DFT results

Q: What does PBEsol on rescaled r²SCAN geometries give for a free-standing 3.05 nm thick (10-10) film of Ru (space group P6_3/mmc) (26 atomic layers, both surfaces Ru-terminated and cleaved 0.78 Å above the next layer, T = 300 K, transport along [0001]) (remark: not checked against measurements; functionals differ widely on its moments)?
A: The ballistic conductance per width is 46.3 G₀/nm, the ballistic conductance per cross-sectional area is 1.18 ×10¹⁵ S/m², the ratio to the bulk's ballistic conductance per area is 0.699, the ratio to the bulk's conductivity (at the same constant relaxation time) is 0.501 and the share of the ballistic conductance in the majority spin channel is 51 %.

Q: What does r²SCAN-D4//ωB97X-D3(BJ) give for the removal of one chlorine atom from an isolated CoCl(NH2) molecule to leave Co(NH2) (remark: not checked against measurements; an electronic state is unsure)?
A: The bond dissociation energy at 0 K is 4.58 eV.

Task: estimate the B2GP-PLYP-D3(BJ)//ωB97X-D3(BJ) result for the gas-phase ion-pair formation e⁻ + Al(allyl) → Al⁺ + allyl⁻ + e⁻ (remark: not checked against measurements).
Answer: thermochemical threshold energy at 0 K 8.04 eV

Task: estimate the r²SCAN ΔSCF on r²SCAN+rVV10 geometries result for an O atom (in C3H7AlO; bonded to C and Al; accepting an H bond from O) of the adsorbed product of the step O-H* + O-AlMe(OiPr)* → (O)2Al(OiPr)* + CH4 (earlier: AlMe2(OiPr) monomer binds at O-H and loses Me as CH4) on OH-terminated amorphous SiO2 (4.1 OH nm⁻²) (adsorbed at a surface density of 0.69 × 10¹⁴ per cm²) (remark: its lab check passed, but had no case like this; one small patch, and a learned potential made the glass; the surface is metastable, as it has a lower form; the product may have lower forms).
Answer: core-level O 1s binding energy (from the vacuum level of the adsorbate-free surface, calibrated to one measured line) 537.51 eV, core-level O 1s binding-energy shift (relative to the substrate's own line) -0.70 eV, initial-state part of the O 1s shift (relative to the substrate's own line) -0.60 eV and final-state (screening) part of the O 1s shift (relative to the substrate's own line) -0.10 eV

Task: estimate the ωB97X-D3(BJ) result for gaseous In(CH3)2I.
Answer: dipole moment 3.48 D

Task: estimate the ωB97M-V//ωB97X-D3(BJ) result for the gas-phase dissociative electron attachment e⁻ + MoCpMe → MoCp + CH3⁻ (remark: not checked against measurements).
Answer: thermochemical threshold energy at 0 K 2.98 eV

Q: What does LAK on r²SCAN geometries give for an O atom (bonded to 3 Ga at 1.86 to 1.88 Å) in amorphous gallium-zinc oxide (5:1 Ga:Zn) (undefected host, quenched structure no. 1) (remark: such values missed their lab check; a learned potential made the glass)?
A: The quadrupole coupling C_Q of ¹⁷O is 5.09 MHz.

Q: What does rev-vdW-DF2 on r²SCAN+rVV10 geometries give for the reaction Si-OH + HF → Si-F + H2O of one molecule with one Si-OH bond in amorphous SiO2 with one OH group to six Si (modelled as Si36O75H6) (at one 1.61 Å bond picked as typical, with the attacked Si bonded to 4 O, and the leaving O to 1 H and 1 Si at an angle of 124° to the bond) (remark: barely checked against measurements; the glass is a bond-switching model; probably about 0.2 eV too low, to judge by coupled cluster on molecules; the highest of 2 saddles)?
A: The transition-state energy (relative to the free gas and the empty glass) is 0.57 eV and the activation barrier (from the molecule's lowest state beside the bond) is 1.12 eV.